Computed values

Al₆Co₂Ni₃Ru (space group P2/m) by SevenNet-l3i5 (machine-learned potential) => formation energy from the elements -0.68 eV/atom
Si₆VW₂ (space group I4/mmm) by vdW-DF3-opt1 (remark: doubtful: it includes the strain energy of another functional's geometry) => formation energy from the elements -0.36 eV/atom